Simulation summary

Q: What does SevenNet-l3i5 (machine-learned potential) give for AgCuAl4 (#156)?
A: The GH is 25.04 GPa, the Young's modulus (Voigt–Reuss–Hill average) is 68.68 GPa, the second-order elastic constant C11 is 118.6 GPa, the second-order elastic constant C12 is 74.93 GPa, the second-order elastic constant C13 is 69.47 GPa and the second-order elastic constant C33 is 138.1 GPa.

Task: estimate the PET-OMat-S (machine-learned potential) result for CdHg4SSe4 (I-4m2).
Answer: GH 14.96 GPa, Young's modulus (Voigt–Reuss–Hill average) 40.22 GPa, second-order elastic constant C11 69.08 GPa, second-order elastic constant C12 23.28 GPa, second-order elastic constant C13 37.65 GPa and second-order elastic constant C33 53.31 GPa